Calculated properties

* monoclinic HfO2 (space group P21/c), C on O's site next to C on O's site: PBE0 (remark: C_O–C_O(+4) has rearranged away from the named sites; a level of C_O–C_O may be missing) binding energy of the complex for (C(O)–C(O))^{4+} from C(O)^{+} + C(O)^{3+} (positive if bound) 4.27 eV